Nb2W2Ge3Si5 (space group Pmm2), Bi substituting for Ge (site 2 of 3), 1 in 6 by GAM => substitution energy 3.49 eV
MgLaRhGe2 (space group I-4m2) by r2SCAN+SOC => density of states within about 0.2 eV of the Fermi level 0.397 states/eV per atom
Ta2GeO6 (space group No. 9), In at the Ge position (InGe), 1-in-4 replacement by r²SCAN (remark: doubtful) => largest spin moment on one atom 0.224 μB
Hf4ZrC2N3 (space group No. 107) by HSE (remark: doubtful: it includes the strain energy of another functional's geometry) => formation energy -1.52 eV per atom
CsTl2H3F6 (space group C2/m) by r²SCAN => formation energy -2.01 eV per atom
Ga3P2As (space group P3m1), In substituting for Ga (site 2 of 6), 1 in 24 by PBEsol+D3(BJ) (remark: doubtful: it includes the strain energy of another functional's geometry) => substitution energy 0.52 eV
NiV2O6(001) surface (space group No. 15), film 10.6 angstroms in thickness by HSE => ionization potential 9.21 eV
Y3Ag2Al (space group No. 123) by rev-vdW-DF2 => theoretical band gap 0.00 eV
TiCoPdGa (space group F-43m), Hg substituting for Ga, 1 in 8 by r2SCAN-L => density of states within about 0.4 eV of the Fermi level 0.543 states/eV per atom, spin polarisation near the Fermi level 7.51 %, largest spin moment on one atom 1.358 μB
CrCo5As (space group No. 123), Ni at the Co position (NiCo) (12-fold site), 1-in-20 replacement by PBEsol+DMFT => largest lasting moment of a d shell in the paramagnet 0.521 μB, largest instantaneous moment of a d shell 2.118 μB
InSe3 (space group No. 1), 2D sheet, 2 monolayers by rVV10 => cleavage energy 0.39 J/m²
U2SiGeO7N (space group No. 1), dopants close together by PBEsol+SOC (remark: doubtful: the moment doesn't fit the electron count, so bands are partly filled on this k-mesh) => theoretical widest gap near the Fermi level 1.396 eV, theoretical gap between filled and empty levels 0.000 eV
Ti3Co2Cu, (110) thin film, approximately 8 Å thick, with Ir on the outermost Co sites by HSE (remark: doubtful) => work function 4.32 eV
SnSSe (space group No. 160), neutral interstitial Se (Se_i), 24-atom host supercell by SOGGA => theoretical gap between filled and empty levels 0.000 eV
Sc2PBi(11-20) surface (space group No. 166), film 7.6 angstroms in thickness by r2SCAN+SOC => surface energy 1.16 J/m²
La2Ni3CuAs4 (space group P-4m2), Au substituting for Cu, 1 in 4 by r2SCAN+rVV10 (remark: doubtful: it includes the strain energy of another functional's geometry) => substitution energy 0.47 eV